[binary-encounter-Bethe (BEB) theory on G0W0 levels//ωB97X-D3(BJ)] gaseous GeF4(PMe3), name: tetrafluoro(trimethylphosphine)germanium (remark: this method missed its lab check): maximum total ionisation cross section by electron impact = 19.3 Å²
[HSE] interstitial C near the interface of nitrided SiO2 on the polar faces of 4H-SiC, 2.2 Å into the amorphous SiO2 from interface 2, the C face, (000-1), of 4H-SiC against nitrided SiO2, bonded to 1 O + 1 Si at charge +2, bonded to 1 O + 2 Si at charge -2 (remark: one site in one model; its rebonding leaves an atom further out short of a bond; the defect moves or rebonds away from this site): total spin magnetisation in charge state -2 = 0.00 Bohr magnetons, nearest-neighbor distance of the C atom, to O, charge state -2 = 1.454 Å, IAO-based partial atomic charge on C at total charge -2 = -0.77 e
[optB88-vdW//rev-vdW-DF2] CH2C(CH2)NCCH2* → CH2CNCCH2* + CH2* on Co/Si-terminated CoSi2(110) (remark: not checked against measurements): reaction energy relative to isolated adsorbed species, without coadsorbate interactions = -0.13 eV
[PBEsol ΔSCF on r²SCAN geometries] baddeleyite-type HfO2, complex of nitrogen incorporated on the oxygen sublattice and niobium incorporated on the hafnium sublattice, charge 0, on the O site with 4 Hf at 2.14 to 2.25 Å, atom: Hf with 6 O at 2.04 to 2.25 Å and 1 N at 2.19 Å, 2.2 Å from the defect (remark: such values missed their lab check, which had only other elements; the frozen core may make Hf's shifts 10 to 20% too large): Hf 4f binding energy shift with respect to the pristine bulk = -0.27 eV
[rev-vdW-DF2] reaction Ti(NH2)Cp2* → Ti(NH2)(Cp)* + (Cp)* on N/Ti-terminated TiN(100) (remark: this method missed its lab check): E_a from the adsorbed reactant = 0.19 eV
[r²SCAN] zinc-blende GaP, complex of zinc incorporated on the gallium sublattice and a hydrogen interstitial defect, charge 0, atom: Zn with 1 H at 1.89 Å and 3 P at 2.29 Å, part of the defect: Zn Bader charge q (ground state) = 0.62 e
[G0W0@ωB97X-D3(BJ)//ωB97X-D3(BJ)] gaseous MoCl(PMe3), name: chloro(trimethylphosphine)molybdenum (remark: not checked against measurements): binding energy of the occupied level numbered 1 from the HOMO, degenerate sets counted once = 7.4 eV, binding energy of the occupied level numbered 2 from the HOMO, degenerate sets counted once = 7.4 eV, binding energy of the occupied level numbered 3 from the HOMO, degenerate sets counted once = 8.0 eV, binding energy of the occupied level numbered 4 from the HOMO, degenerate sets counted once = 9.8 eV, binding energy of the occupied level numbered 5 from the HOMO, degenerate sets counted once = 9.9 eV, binding energy of the occupied level numbered 6 from the HOMO, degenerate sets counted once = 10.1 eV
[DD-PBE0 on r²SCAN geometries] additional Ir atom in phosphosilicate glass (PSG) containing one P atom for every eight Si atoms, in charge state 0, mean value across supercells (remark: not checked against measurements; the glass is a bond-switching model; a lower path may be missing): ΔE‡ for 10 Å migration from the lowest-energy site = 2.92 eV
[rev-vdW-DF2] the reaction Co(Me-amd)2(g) + 8/3 O3(g) → Co(s) + 4 CO2(g) + 4 HCN(g) + 7 H2(g), Me-amd: N,N'-dimethylacetamidinate (remark: this method missed its lab check, putting depositions too far uphill): reaction energy (electronic) = -12.77 eV, thermodynamic driving force as ΔG of reaction at 200 °C, each gas at 1 bar = -21.38 eV, thermodynamic driving force as ΔG of reaction at 300 °C, each gas at 1 bar = -22.85 eV, thermodynamic driving force as ΔG of reaction at 400 °C, each gas at 1 bar = -24.32 eV
[r²SCAN] a-In-Zn-O (cation ratio In:Zn = 1:1), O atom (bonded to 2 In and 2 Zn; 2.96 Å from the defect) at an O vacancy with one H 2.3 Å away (charge -1; as H on metal; the missing O was bonded to 1 In and 3 Zn; the metals nearest to the vacant site are In at 1.9 Å, Zn at 2.0 Å, Zn at 2.2 Å, Zn at 2.2 Å and In at 3.0 Å) (remark: such values missed their lab check; a learned potential made the glass; it may ionize in a larger cell; metals trap two of the electrons, and in HSE06 such forms are almost never as stable as charge +1): C_Q(¹⁷O) = 2.95 MHz, η_Q = 0.79
[PBE0-D3(BJ) on r²SCAN+rVV10 geometries] vitreous ZrO2, reaction Zr-O + HBr → Zr-Br + H-O of one molecule with one Zr-O bond, one bond selected for low E_TS, r = 1.96 Å, CN(attacked Zr) = 6 O, CN(leaving O) = 2 Zr, θ(Zr–O–Zr) = 146° (remark: barely checked against measurements; a learned potential made the glass; other bonds change too; probably about 0.2 eV too low, to judge by coupled cluster on molecules; the search is unsure in glasses with a metal): ΔE‡ (relative to the separated gas molecule and glass) = 1.12 eV
[binary-encounter-Bethe (BEB) theory on G0W0 levels//ωB97X-D3(BJ)] gaseous MoCl(CO)2, name: dicarbonylchloromolybdenum (remark: not checked against measurements; a ground state's spin is unsure): σ_ion (total, electron impact, 10 eV) = 0.331 Å², σ_ion (total, electron impact, 12 eV) = 1.11 Å², σ_ion (total, electron impact, 15 eV) = 2.87 Å², σ_ion (total, electron impact, 20 eV) = 5.97 Å², σ_ion (total, electron impact, 30 eV) = 10.5 Å², σ_ion (total, electron impact, 50 eV) = 14.1 Å²
[ωB97M-V//ωB97X-D3(BJ)] gas-phase oxidative addition Ru(acac)2(CO) + HI → RuH(acac)2I(CO), acac: acetylacetonate (remark: this method missed its lab check on activation energies): enthalpy of the singlet transition state for step 2 of 2 relative to the separated reactants at 298 K = 20.3 kJ/mol
[RPBE//rev-vdW-DF2] AlI3(ads) on Al3Ti(110) with Al termination and a precoverage of 17.1 Al/nm², in-plane cell area 1.4 nm² (remark: the same calculation in rev-vdW-DF2 missed its lab check on clean surfaces; the surface itself rearranges): adsorption energy (negative values indicate binding) = -0.55 eV
[HSE06 on r²SCAN geometries] amorphous In-Ga-Zn-O (In:Ga:Zn = 1:4:1), O atom (bonded to 1 In and 2 Ga at 1.85 to 2.18 Å), quenched structure 3, no defects (remark: such values missed their lab check; a learned potential made the glass): C_Q(¹⁷O) = 6.58 MHz
[PBEsol on HSE06 geometries] wurtzite AlN (P63mc), O on N's site next to Y on Al's site, charge 0, spin 1/2, about C1 symmetry, nucleus: Al with 4 N at 1.86 to 1.90 Å, 3.09 Å from the atom with the most spin (remark: this charge is never the stable one): integrated spin magnetization in the atom's Voronoi volume = 0.015 electrons
[r²SCAN molecular dynamics] pristine Mo(211), recoil ejection of Mo from the surface, outward normal kick of 9.333 eV, Mo site with 12 Mo-Mo bonds to the surface, 1.05 Å down from the uppermost atom, 0.97 nm² surface cell at 0 K, one trajectory: instantaneous restoring force experienced by Mo at time 107.24 fs = 1.77 eV/Å, instantaneous restoring force experienced by Mo at time 132.96 fs = 1.35 eV/Å, instantaneous restoring force experienced by Mo at time 164.48 fs = 0.91 eV/Å, instantaneous restoring force experienced by Mo at time 200.41 fs = 0.54 eV/Å, instantaneous restoring force experienced by Mo at time 242.41 fs = 0.25 eV/Å
[GGA-PBEsol] Ti substituting for Ir at the Σ3 (112)[1-10] symmetric tilt grain boundary in CsCl-type IrAl, one solute atom per 0.88 nm² (remark: not checked against measurements): free-surface minus interface segregation energy per solute atom (Rice-Wang, negative = embrittling), with the most stable site on either fracture surface = -1.80 eV
[r²SCAN] amorphous In-Ga-Zn-O (In:Ga:Zn = 3:2:1), Ga atom (bonded to 4 O; 3.65 Å from the defect) at an O vacancy (charge 0; the missing O was bonded to 2 In, 1 Ga and 1 Zn; nearest metals In at 1.7 Å, Ga at 1.8 Å, Zn at 2.2 Å, In at 2.4 Å and In at 3.4 Å) (remark: such values missed their lab check; a learned potential made the glass): ⁷¹Ga QCC (C_Q) = 9.2 MHz, η_Q = 0.62
[r²SCAN on HSE06 geometries] h-BN, complex of aluminum incorporated on the boron sublattice and aluminum incorporated on the boron sublattice, defect charge +1, spin quantum number S = 1/2, quasi-C2 symmetry, lattice fixed at experiment: total spin population on the Al atoms = 0.00 electrons, total spin population on the B atoms = 0.01 electrons, total spin population on the N atoms = 0.99 electrons
[r²SCAN + T-matrix and Boltzmann transport] 3C-SiC, platinum interstitial defect, defect charge +2, carrier-phonon scattering not included (remark: this method missed its lab check on dopants that give free carriers; the defect's scattering is probably a little low; may not be converged in the phonon mesh): threshold defect concentration (10% decrease in lattice thermal conductivity κ_lat, 300 K) = 1.5e+18 per cm³, threshold defect concentration (50% decrease in lattice thermal conductivity κ_lat, 300 K) = 2.5e+19 per cm³
[HSE06 on r²SCAN geometries] amorphous In-Ga-Zn-O (In:Ga:Zn = 2:3:1), O atom (bonded to 2 In and 1 Ga; 3.05 Å from the defect) at an O vacancy (charge +2; the missing O was bonded to 3 In; nearest metals In at 2.2 Å, In at 2.4 Å, In at 2.7 Å, Ga at 2.8 Å and Zn at 3.3 Å) (remark: such values missed their lab check; a learned potential made the glass): C_Q(¹⁷O) = 6.69 MHz
[r²SCAN] a-Ga-Zn-O (cation ratio Ga:Zn = 2:1), O atom (bonded to 1 Ga and 3 Zn; 3.06 Å from the defect) at interstitial H (charge -1; as H on metal; nearest metals Zn at 1.7 Å, Ga at 1.7 Å, Ga at 2.8 Å, Ga at 3.0 Å and Ga at 3.4 Å) (remark: such values missed their lab check; a learned potential made the glass; usually not the lowest form at this charge): C_Q(¹⁷O) = 2.00 MHz, η_Q = 0.58
[harmonic transition-state theory on optB88-vdW//rev-vdW-DF2] reaction Ti(C6H6)2* → Ti(cyclo[CCHCHCHCHCH])(C6H6)* + H* on Si-terminated C54-TiSi2(111) precovered with 1.7 C6H6 per nm², in-plane cell area 1.82 nm² (remark: the same calculation in rev-vdW-DF2 missed its lab check on clean surfaces' barriers; the barrier may be too low, as DFT didn't follow the whole path; may be too fast, as any rise to the separated fragments isn't counted): lg(k_fwd/s⁻¹) at 200 °C = 6.2, lg(k_fwd/s⁻¹) at 300 °C = 7.2, lg(k_fwd/s⁻¹) at 400 °C = 8.0
[r²SCAN with HSE06 band edges] MgZnO2 (Pmc21), Ag on Zn's site, an ordered alloy (remark: this method missed its lab check): q_max (stable charge states) = 1 e, q_min (lowest stable charge state) = -1 e
[GGA-PBEsol] OH-modified Si(111) with one Si–OH bond at every surface Si atom, band of the antisymmetric C-H stretch of CH3 bonded to Si (6 modes per cell) at the reacting site after the step O-H* + SiMe3(NMe2) → O-SiMe3* + HNMe2, in-plane cell area of 1.2 nm² (remark: an idealized termination; the product may have lower forms): average interatomic distance in the bonds that stretch = 1.104 Å
[r²SCAN+rVV10 with HSE06 band edges] rhombohedral Bi2Te3 (R-3m), interstitial Ta (remark: a lower state may be missing; a charge may not be stable; this method missed its lab check on levels): zero-phonon transition energy for electron capture by the q = +4 defect = 0.56 eV, relaxation energy for electron capture in charge state +4 = 0.07 eV, emission FWHM at 300 K for electron capture in charge state +4 = 0.14 eV
[GGA-PBEsol] W (Im-3m, cubic), Pd randomly substituted for W, defect-to-lattice-site ratio 12.0:100: electronic density of states at the Fermi energy, N(E_F) = 0.64 states/(eV atom)
[r²SCAN] complex of hydrogen with silicon-site phosphorus close to where Si4O5N2 meets (001)-oriented Si, 7.7 Å deep in Si, measured from interface 1 (remark: one site in one model; not checked against measurements): H detachment energy to a free atom (electron chemical potential at Si midgap, positive if bound) = 1.32 eV, dissociation energy to release a free H atom with the Fermi level at the CBM of Si (positive if bound) = 1.70 eV
[rev-vdW-DF2] reaction 9 Cu(P(CH3)3)Cp(g) + 15/2 [AlH(CH3)2]2(g) → Cu9Al4(s) + 3 Al(CH3)2Cp(g) + 8 Al(CH3)3(g) + 6 CpH(g) + 9 P(CH3)3(g) + 9/2 H2(g) (remark: this method missed its lab check, putting depositions too far uphill): reaction energy (electronic) = -2.00 eV, thermodynamic driving force as ΔG of reaction at 200 °C, each gas at 1 bar = -11.72 eV, thermodynamic driving force as ΔG of reaction at 300 °C, each gas at 1 bar = -13.61 eV, thermodynamic driving force as ΔG of reaction at 400 °C, each gas at 1 bar = -15.47 eV
[PBEsol on HSE06 geometries] anatase (TiO2), complex of aluminum incorporated on the titanium sublattice and nitrogen incorporated on the oxygen sublattice, charge +1, spin 1/2, about Cs symmetry, nucleus: Ti with 5 O at 1.87 to 2.02 Å and 1 N at 1.95 Å, 1.95 Å from the atom with the most spin: isotropic part of the ⁴⁷Ti hyperfine tensor = 5.00 MHz, ⁴⁷Ti anisotropic hyperfine coupling b (A∥ = a + 2b) = 1.00 MHz, C_Q(⁴⁷Ti) = 31.3 MHz, integrated spin magnetization in the atom's Voronoi volume = 0.034 electrons
[r²SCAN] amorphous In-Ga-Zn-O (In:Ga:Zn = 5:1:3), In atom (with a share of the trapped electrons; neighbours O at 2.14, 2.17, 2.23 and 2.30 Å; nearest metal In at 2.92 Å; 1.81 Å from the defect) at an O vacancy holding one H (charge -1; as H on metal; the missing O was bonded to 4 In; nearest metals In at 1.8 Å, In at 1.9 Å, In at 2.1 Å, In at 2.8 Å and Ga at 3.7 Å) (remark: such values missed their lab check, which had only other elements; a learned potential made the glass; it may ionize in a larger cell; metals trap two of the electrons, and in HSE06 such forms are almost never as stable as charge +1): ¹¹⁵In quadrupole coupling C_Q (eQV_zz/h) = 211 MHz, η_Q = 0.46